DFT results

Sr4Ca11CrO16 (space group I4/mmm) by r²SCAN0 (remark: the magnetic order is undecided) → maximum on-site magnetic moment 3.32 μB, magnetization 0.10 T
Gd3Y5O12 (space group P1) by DFT-r2SCAN (remark: the magnetic order is undecided) → maximum on-site magnetic moment 6.85 μB, magnetization 0.27 T, magnetic energy difference ΔE = E_other − EFM (lowest-energy other order) -2 meV per magnetic atom